optPBE-vdW gives GaAl5As4Sb2 (Cm) a volume per atom of 26.0 Å³ per atom. PET-OMat-S (machine-learned potential) predicts that Al4Ni7Pt (Pm, #6) has a volume per atom of 12.0 Å³ per atom. r2SCAN gives CdSTe3Zn3 (R3m, #160) a volume per atom of 27.6 Å³ per atom. r2SCAN gives Pd3Rh3ScY5 (Imm2, #44) a volume per atom of 20.1 Å³ per atom. r2SCAN+rVV10 predicts that CuLaNiSi2 (P4/nmm, #129) has a volume per atom of 16.4 Å³ per atom. PBEsol gives BaN3V (Cmcm, #63) a volume per atom of 15.2 Å³ per atom. PBEsol gives AsClMgO4Pb (C2/c, #15) a volume per atom of 15.9 Å³ per atom. PET-OMat-S (machine-learned potential) predicts that Hg3Zn3Se4Te2 (Cm) has a volume per atom of 29.1 Å³ per atom. MACE-MPA-0 (machine-learned potential) gives AuO2Sr (R-3m, #166) a volume per atom of 20.4 Å³ per atom. LDA predicts that MoNbS4 (Cm, #8) has a volume per atom of 17.3 Å³ per atom. r2SCAN predicts that IrKS2 (R-3m, #166) has a volume per atom of 20.0 Å³ per atom. HSE06 gives Al2O6PbSr (Fm-3m, #225) a volume per atom of 10.6 Å³ per atom.